compound & symmetry & case & method & remark & energy relative to the P63mc (form 1) structure [meV/atom] \\
\hline
2H-SiC & P6₃mc & started as wurtzite & PBEsol & doubtful: it includes the strain energy of another functional's geometry & 3.23 \\